DFT-PBEsol gives ordered AuAl0.5Ga0.5O2 (space group R-3m) a K_0 of 183 GPa. PET-OMat-S (machine-learned potential) gives AlW5 (space group C2/m) a K_0 of 251 GPa.